Simulation summary

Calculations on Ta<sub>2</sub>CrCN<sub>2</sub> (space group P-6m2) with PET-OMat-S (machine-learned potential) yield a volume per atom of 10.3 A^3/atom.